Calculated properties

crystal & space group & case & functional & result \\
\hline
MnTe2S6 & C2/m & - & r2SCAN+rVV10 & unit-cell parameter a 11.76 Å; b-axis length 3.621 Å; c-axis length 10.65 Å \\
ScIn3Ga2N6 & P3m1 & neutral N vacancy (site 3 of 6), 36-atom cell & r²SCAN & mean outward NN displacement Δr around the defect -0.117 Å; maximum host-atom displacement 0.136 Å \\
monoclinic Ca$_{2}$SiO$_{4}$ & No. 15 & (010) surface plane, 11.0 Å thin film & r²SCAN & surface energy per unit area 0.7 J/m^2 \\
orthorhombic Ga$_{3}$FeMg$_{2}$ & No. 63 & - & PET-OMat-S (machine-learned potential) & formation enthalpy -0.2 eV atom⁻¹ \\